Computed values

According to hybrid DFT (HSE06), tetragonal Pt3 Ru1 Si4 Zr2 in P-4m2 (pressure: 15 GPa) has a density of electronic states g(E) within roughly 0.2 eV on either side of the Fermi level of 0.247 states/eV per atom. According to PET-OMAD-S (machine-learned potential), tetragonal C4 Ga1 Ti8 in I4/m has a c11 of -820.4 GPa, a c12 of 1158 GPa, a c13 of 75.80 GPa, a c33 of 323.7 GPa and a c44 of 99.09 GPa. According to hybrid DFT (HSE06), orthorhombic Ir2 Ni1 in Cmcm has a bulk modulus of 335 GPa. At the WC level, tetragonal N1 Sc2 Te1 in P4/mmm shows a density of electronic states g(E) within roughly 0.2 eV on either side of the Fermi level of 0.376 states/eV per atom and an average Fermi velocity of 5.883 10⁵ m/s. According to r2SCAN+D3(BJ), monoclinic Mo1 S6 Ta1 W1 in Cm (+2% (001) biaxial strain, out-of-plane dimension fixed) has a density of electronic states g(E) within roughly 0.2 eV on either side of the Fermi level of 0.277 states/eV per atom, a total energy per atom referenced to zero strain of 6.227 meV/atom and a direction-averaged in-plane stress σip (positive for tension) of 2.783 GPa. According to TASK, monoclinic Al2 Ga2 N1 P3 in Cm has a CBM effective mass of 0.33 m0. At the DFT-PBEsol level, L10 FeNi (uniaxial strain ∥ [001]: +2.4%, transverse dimensions constant) shows a density of electronic states g(E) within roughly 0.2 eV on either side of the Fermi level of 0.644 states/eV per atom, an average Fermi velocity of 4.454 10⁵ m/s, a degree of spin polarisation around EF of -36.19 %, a max. atomic spin moment ms of 2.588 μB, a total energy per atom referenced to zero strain of 5.828 meV/atom and a stress along the uniaxial loading direction (positive for tension) of 7.508 GPa. In the lab, unstrained Fe0.5Ni0.5 (alloy, Fm-3m) shows an ordered moment of 2.54 μB (single crystal, for Fe, 300 K, disordered, neutron scattering). At the DFT (r2SCAN) level, triclinic Br6 Cs1 I1 in P-1 (starting from the P1 structure) shows an E_f of -0.8 eV per atom. According to EAM (force field), tetragonal Ag4 Mo1 in I4/mmm (remark: without LO-TO splitting) has a highest Γ-point phonon frequency of 185 cm^-1. At the rVV10 level, monoclinic C16H24I4CuN2 in C2 shows a volume of 12 Å³/atom. At the DFT (r2SCAN) level, rhombohedral Ag1 Cu5 Ni1 in R3m shows a density of electronic states g(E) within roughly 0.2 eV on either side of the Fermi level of 0.422 states/eV per atom. According to DFT-PBEsol, monoclinic O9 Pb3 Sn1 Ti1 Zr1 in Cm (-0.5% isotropic strain within the (010) plane) has a CBM effective mass of 0.35 m0. According to PET-MAD-S 1.6 (machine-learned potential), monoclinic Cu2 Ge1 Hg1 Se3 Te1 in Cm (remark: without LO-TO splitting) has a highest Γ-point phonon frequency of 241 cm^-1. According to r2SCAN+D3(BJ), trigonal Se6 V2 Zr1 in P-31m has a density of electronic states g(E) within roughly 0.2 eV on either side of the Fermi level of 0.563 states/eV per atom, a degree of spin polarisation around EF of 80.23 % and a max. atomic spin moment ms of 1.418 μB. According to optB88-vdW, rhombohedral B1 Ga1 Zr2 in R-3m has a density of electronic states g(E) within roughly 0.2 eV on either side of the Fermi level of 0.494 states/eV per atom and an average Fermi velocity of 4.417 10⁵ m/s. According to PET-OMat-S (machine-learned potential), trigonal Ag2 As2 Ba1 Ca1 in P-3m1 (uniaxially strained by -0.75% along [11-20]) has a total energy per atom referenced to zero strain of 0.379 meV/atom and a stress along the uniaxial loading direction (positive for tension) of -0.640 GPa. According to PET-OMat-S (machine-learned potential), hexagonal Al6 Fe1 Ga2 in P-62m has an E_f of -0.1 eV per atom. At the vdW-DF-cx level, tetragonal Re7 V1 in P4/mmm (at the lattice parameters of VW7) shows a density of electronic states g(E) within roughly 0.2 eV on either side of the Fermi level of 1.003 states/eV per atom. According to GW (G₀W₀@PBE), Cd2SSe in P3m1 has a calculated E_gap of 1.5 eV. According to SCAN, monoclinic B8 Mn1 Re1 in P2/m has a density of electronic states g(E) within roughly 0.2 eV on either side of the Fermi level of 0.203 states/eV per atom, a degree of spin polarisation around EF of -0.51 % and a max. atomic spin moment ms of 0.844 μB. According to TPSS, tetragonal Al4 Hf1 Ir5 in P4/mmm has a calculated E_gap of 0.0 eV. According to DFT (r2SCAN), tetragonal Al2 As3 In4 Sb3 in P-4m2 (+2.4% isotropic strain within the (001) plane) has a median energy of optical excitations of 3.521 eV, a total energy per atom referenced to zero strain of 8.061 meV/atom and a direction-averaged in-plane stress σip (positive for tension) of 1.769 GPa. According to PBE0@PBE, monoclinic Ge3 Se3 Sn1 Te1 in Pm (+1.2% isotropic strain within the (001) plane) has a calculated E_gap of 1.7 eV. At the MACE-MPA-0 (machine-learned potential) level, WMnFeGa in P4222 shows a bulk modulus of 171 GPa. At the MACE-MPA-0 (machine-learned potential) level, monoclinic Fe1 La2 Ni1 Ru2 in C2/m shows a bulk modulus of 112 GPa. According to r2SCANh, CsPbCoH6 in Cm has a calculated minimum vertical band gap of 2.854 eV. At the DFT (r2SCAN) level, Fe7Ni in Pmmm shows a lattice constant a of 2.850 angstrom, a b lattice parameter of 4.047 angstrom, a c of 8.070 angstrom, a ρ_calc of 8.021 g/cc and a mean distance to the closest neighbouring atom of 2.468 angstrom. According to DFT (r2SCAN), orthorhombic Fe6 Mn1 Pt1 in Pmm2 (at the lattice parameters of MnFe6Ni) has a density of electronic states g(E) within roughly 0.2 eV on either side of the Fermi level of 0.575 states/eV per atom, a degree of spin polarisation around EF of -45.64 % and a max. atomic spin moment ms of 3.333 μB. At the PBE0 level, trigonal S5 Se2 Te1 Zn8 in P3m1 shows a calculated E_gap of 1.9 eV. At the hybrid DFT (HSE06) level, monoclinic Mg4 Ni1 Pd7 Zr4 in Cm shows an E_f of -0.7 eV per atom. According to PET-OMat-S (machine-learned potential), NbIrGa5 in P4/mmm has a c44 of 49.65 GPa, a Poisson's ratio (Voigt–Reuss–Hill average) of 0.349, an aggregate compressional wave velocity VP of 4.391 km s⁻¹, an isotropic aggregate VS of 2.117 km s⁻¹ and a Debye temperature derived from elastic moduli of 276.0 K. According to DFT-PBEsol, zinc-blende beryllium telluride (uniaxial strain ∥ [110]: +2.4%, transverse dimensions constant) has a CBM effective mass of 0.35 m0.